DFT results

When PtCu8 in I4/mmm is calculated with EAM (force field), the shear modulus (Hill average) is 56.43 GPa, the Young's modulus (Hill average) is 147.9 GPa, the elastic constant C11 is 227.8 GPa, the elastic constant C12 is 51.16 GPa, the elastic constant C13 is 110.4 GPa and the elastic constant C33 is 168.2 GPa.